Computed values

compound  symmetry  system  functional  result
Pd  Fm-3m  -  LDA  average DOS within approximately ±0.2 eV of the Fermi level 2.280 states/eV per atom; mean magnitude of the group velocity on the Fermi surface 2.881 10⁵ m/s
BaCu8P4  P-1  (100) slab, thickness t = 15.1 Å  LDA  vacuum work function 4.90 eV